HSE06 gives Ag interstitial near the amorphous HfO₂/amorphous InGaZn₄O₇ interface (3.7 Å into the amorphous InGaZn4O7 from interface 2, bonded to 4 O at charge +5, bonded to 3 O + 3 Zn at charge +1, Fermi level at the VBM of amorphous InGaZn4O7, against fcc Ag) (remark: one site in one model; includes a wider rearrangement of the stack; the defect moves or rebonds away from this site; its depth differs with its charge; a hybrid's energy for a metal is a doubtful reference; not checked against measurements) a defect formation energy E_f for q = +4 of -4.17 eV, a defect formation energy E_f for q = +3 of -3.37 eV and a defect formation energy E_f for q = +2 of -1.85 eV.

HSE06 predicts that In interstitial near the amorphous Al₂O₃/amorphous InGa₃Zn₂O₈ interface (2.8 Å into the amorphous InGa3Zn2O8 from interface 1, bonded to 6 O at charge +3, bonded to 1 Ga + 3 O at charge +1, Fermi level at the VBM of amorphous InGa3Zn2O8, against tetragonal In) (remark: one site in one model; includes a wider rearrangement of the stack; not converged with the cell's size; a hybrid's energy for a metal is a doubtful reference; not checked against measurements) has a defect formation energy E_f for q = +3 of -6.95 eV.

HSE06 predicts that missing O atom near the interface of amorphous La₂O₃ with amorphous SiO₂ (depth 6.1 Å in a-La₂O₃ from interface 1, site with 4 La bonds, Fermi level at the a-La₂O₃ valence-band maximum, referenced to O₂ molecules) (remark: one site in one model; includes a wider rearrangement of the stack; not converged with the cell's size; not checked against measurements) has a defect formation energy E_f for q = +1 of 2.12 eV.

RPBE//rev-vdW-DF2 predicts that atomic C coadsorbed with 6.2 preadsorbed I atoms per nm² on Mo(110) (cell cross-section 1.12 nm^2) (remark: the same calculation in rev-vdW-DF2 missed its lab check on clean surfaces) has a formation energy ΔEf with respect to gaseous CH₄ and H₂ of 1.58 eV and a ΔE_ads relative to the clean surface (positive = weaker adsorption) of 0.30 eV.

rev-vdW-DF2 gives CH3CH(CH2)CH3 adsorbed on Al-terminated NiAl(100) (remark: this method missed its lab check) a formation energy ΔEf with respect to gaseous CH₄ and H₂ of 1.48 eV.

HSE06 predicts that near-interface N_O in an a-HfO₂/a-InGa₃Zn₂O₈ stack (0.1 Å into the amorphous InGa3Zn2O8 from interface 1, at a site bonded to 2 Hf + 1 In, Fermi level at the VBM of amorphous InGa3Zn2O8, against N2 molecules and O2 molecules) (remark: one site in one model; includes a wider rearrangement of the stack; not converged with the cell's size; its depth differs with its charge; not checked against measurements) has a defect formation energy E_f for q = +1 of 1.76 eV.

HSE06 predicts that N at the O site near the GaN(0001) interface with Al₂O₃ on top (1.1 Å into the amorphous Al2O3 from interface 1, the Ga face, (0001), of GaN against Al2O3, at a site bonded to 2 Al + 1 Ga, Fermi level at the VBM of GaN, against N2 molecules and O2 molecules) (remark: one site in one model; not checked against measurements) has a defect formation energy E_f for q = 0 of 4.62 eV and a defect formation energy E_f for q = -1 of 6.25 eV.

rev-vdW-DF2 predicts that Rh(CH₂CHCH₂) adsorbed on silicon-terminated RhSi(011) with the MnP structure (lattice axes b < a < c) and a precoverage of 6.3 Cl per nm² (cell cross-section 1.58 nm^2) (remark: this method missed its lab check on clean surfaces) has a ΔEf (vs. Rh(s), CH₄(g), H₂(g)) of 2.22 eV and a ΔE_ads relative to the clean surface (positive = weaker adsorption) of 0.12 eV.

HISS predicts that B interstitial near the SiO₂/Si₃N₄ interface (1.1 Å into the amorphous Si3N4 from interface 2, bonded to 1 N + 2 O at charge +3, bonded to 1 N + 1 O + 1 Si at charge -1, Fermi level at the VBM of amorphous Si3N4, against α-rhombohedral B) (remark: one site in one model; includes a wider rearrangement of the stack; not checked against measurements) has a defect formation energy E_f for q = 0 of 3.21 eV.

r2SCAN predicts that O vacancy close to the Ge(001)/GeO₂ interface (2.7 Å inside amorphous GeO₂ from interface 1, site with 2 bonds to Ge, EF set at EV of Ge, exchange with O₂ molecules) (remark: one site in one model; includes a wider rearrangement of the stack; the carrier is trapped on other atoms nearby; its rebonding leaves an atom further out short of a bond; a charge may be bound only by the small cell; not checked against measurements) has a defect formation energy E_f for q = -1 of 4.21 eV.

RPBE//rev-vdW-DF2 gives Mo(CH3C(CH2)(CH3)N)((CH3)3CN) adsorbed on Mo/Si-terminated tetragonal MoSi2(110) (remark: the same calculation in rev-vdW-DF2 missed its lab check) a ΔEf [Mo(s), CH₄(g), NH₃(g), H₂(g) reference] of 7.95 eV.

RPBE//rev-vdW-DF2 gives CCHCC on Al/Ru-terminated RuAl(110) (remark: the same calculation in rev-vdW-DF2 missed its lab check) a formation energy ΔEf with respect to gaseous CH₄ and H₂ of 6.48 eV.

r²SCAN+rVV10//rev-vdW-DF2 predicts that OOH adsorbed on Rh(111) precovered with 1.9 (MeCp) per nm² (1.57 nm² cell) (remark: the same calculation in rev-vdW-DF2 missed its lab check on clean surfaces; an adsorbed state may be short-lived; the slab's lower magnetic state isn't used) has a formation energy ΔEf with respect to gaseous H₂O and H₂ of 2.95 eV.

HISS predicts that C on Si's site near the interface of nitrided SiO2 on the polar faces of 4H-SiC (1.9 Å into the amorphous SiO2 from interface 2, the C face, (000-1), of 4H-SiC against nitrided SiO2, at a site bonded to 4 O, Fermi level at the VBM of 4H-SiC, against graphite and Si) (remark: one site in one model; not checked against measurements) has a defect formation energy E_f for q = +2 of 5.36 eV, a defect formation energy E_f for q = +1 of 5.71 eV and a defect formation energy E_f for q = 0 of 6.73 eV.

HSE06 gives Ga_i near the amorphous SiO₂/amorphous InGaZnO₄ interface, model 2 (0.9 Å into the amorphous InGaZnO4 from interface 2, bonded to 5 O at charge +3, bonded to 3 O + 1 Si at charge +1, Fermi level at the VBM of amorphous InGaZnO4, against α-Ga) (remark: one site in one model; not converged with the cell's size; an unsure charge correction; a hybrid's energy for a metal is a doubtful reference; not checked against measurements) a defect formation energy E_f for q = +3 of -7.90 eV.

HISS gives Ga vacancy (V_Ga) near the heterojunction of pseudomorphic Al₀.₅Ga₀.₅N with GaN(0001) (Ga-polar (0001) GaN/Al₀.₅Ga₀.₅N interface 1, 6.2 Å deep in GaN, 4 N neighbours, EF = E_VBM(GaN), referenced to α-Ga) (remark: one site in one model; the defect moves or rebonds away from this site; a hybrid's energy for a metal is a doubtful reference; not checked against measurements) a defect formation energy E_f for q = +4 of 4.44 eV, a defect formation energy E_f for q = +3 of 4.99 eV and a defect formation energy E_f for q = +2 of 6.37 eV.